amorphous indium zinc oxide with an atomic In:Zn ratio of 1:2, O atom (neighbours Zn at 1.98 Å (which has 4 O), Zn at 2.01 Å (3 O), In at 2.14 Å (6 O), In at 2.15 Å (6 O); 2.64 Å from the defect) at an O vacancy holding one H (charge -1; as H on metal; the missing O was bonded to 4 Zn; nearest metals Zn at 1.7 Å, Zn at 1.7 Å, Zn at 1.9 Å, Zn at 2.3 Å and Zn at 3.2 Å) | LAK ΔSCF on r²SCAN geometries (remark: not checked against measurements; a learned potential made the glass; it may ionize in a larger cell; metals trap two of the electrons, and in HSE06 such forms are almost never as stable as charge +1; without the cell's charged background, about 0.2 eV higher per unit of positive charge) | ΔBE(O 1s) relative to the O mean in the defect-free film -0.10 eV
reaction MoH2Cp2* → MoH2(cyclo[CCHCHCHCH])(Cp)* + H* on Mo(321) precovered with 10.8 H per nm², supercell area of 1.67 nm² | harmonic transition-state theory on RPBE//rev-vdW-DF2 (remark: may be too fast, as any rise to the separated fragments isn't counted) | log10 of the reactive uptake coefficient at 300 °C, excluding site blocking by the layer -5.2
H₂O₂ on amorphous HfO₂ bearing 6.7 nm⁻² F, undissociated, 0.84 molecules/nm² | r²SCAN+rVV10 (remark: one small patch, and a learned potential made the glass; the surface is metastable, as it has a lower form; a bond of the surface opens) | total Bader charge summed over the adsorbate atoms, net of nuclear charge 0.04 e | adsorbate-induced shift of the vacuum level -0.43 eV
zinc-blende AlAs (space group F-43m), C on As's site next to a vacancy of As, charge 0, Cs symmetry, local vibrational mode: the 2nd highest of 11 found about its light atoms | RPBE at r²SCAN's lattice (remark: the defect has a further local mode, which wasn't calculated) | harmonic mode frequency ω (64-site supercell, Brillouin zone sampled at one point) 610 cm^-1
HfO₂:Al,Y (P21/c monoclinic), Al on 3.12% and Y on 3.12% of cation sites, compensating vacancies on 1.56% of O sites, fully relaxed, single Hf₃₀AlYO₆₃ SQS | HSE06 on r²SCAN+rVV10 geometries (remark: not checked against measurements) | computed band-gap energy (counting any defect levels) 5.55 eV
GB diffusion of Ru in the Σ5 (210)[001] symmetric tilt GB of fcc Rh | RPBE (remark: the same calculation in r2SCAN missed its lab check; not relaxed in its magnetic state) | diffusion barrier of the Ru_RhV_Rh pair along [001] 1.21 eV
bare Si(111) reconstructed 2×2 with adatoms and rest atoms, surface Si atom (bonded to 2 Si, and to C of the adsorbate; 0.3 Å above the adsorbate-free surface's top heavy atom) beside intact adsorbed pyridine, surface coverage 0.65 nm⁻² | PBEsol ΔSCF on r²SCAN+rVV10 geometries (remark: the real surface's full reconstruction is left out) | BE(Si 2p3/2) relative to E_vac of the surface prior to adsorption (single-line experimental calibration) 104.50 eV | Si 2p3/2 binding energy shift relative to the substrate peak 0.28 eV
transition state for the gas-phase protolysis reaction B(CH₃)₂(OCH₃) + CH₃OH → B(CH₃)(OCH₃)₂ + CH₄, along the singlet reaction coordinate | ωB97X-D3(BJ) | imaginary frequency magnitude 1400 cm^-1 | B–H distance for the extra bond between the two reactants 1.49 Å | B-H Mayer bond order (extra bond between the reactants) 0.16 | Hirshfeld group charge Q of the atoms originating from the first reactant -0.09 e
amorphous In-Ga-Zn oxide (In:Ga:Zn = 2:3:1), O atom (bonded to 1 In, 1 Ga and 1 Zn; 2.04 Å from the defect) at interstitial H (charge +1; as a hydroxyl; nearest metals In at 2.5 Å, In at 2.6 Å, In at 2.8 Å, In at 2.9 Å and Ga at 3.1 Å) | r2SCAN (remark: not checked against measurements; a learned potential made the glass; without the cell's charged background, about 0.2 eV higher per unit of positive charge; with the core hole its sign may differ) | initial-state chemical shift of the O 1s binding energy from its mean in the defect-free film -0.50 eV | initial-state ΔBE(O 1s) vs. the same atom without the defect 0.24 eV
gaseous Ti(C2H5)(CH3)Cl2 | ωB97X-D3(BJ) | electric dipole magnitude 2.34 D
perovskite SrZrO3 with 2 In for Zr and 1 O vacancy in 8 formula units, lowest arrangement found, stress-free, space group Pm, pseudocubic axes a ≤ b ≤ c | r²SCAN+rVV10 (remark: not checked against measurements; includes local shifts around the defects) | avg. Zr polar shift ∥ a 0.000 Å | mean polar off-centring of zirconium along the b axis 0.023 Å | average c-axis polar displacement of zirconium atoms 0.022 Å | ionic polarization calculated from formal charges 2.8 μC cm⁻²
Sc substituting for one Rh atom at a depth of 2.3 Å in Al/Rh-terminated RhAl(110) | rev-vdW-DF2 (remark: this method missed its lab check on pure metals) | reaction energy ΔE for host + Sc(s) → Sc-substituted host + Rh(s) 1.24 eV | energy of the impurity at this site relative to the same kind of site 4.3 Å deep (negative means more stable here) -1.03 eV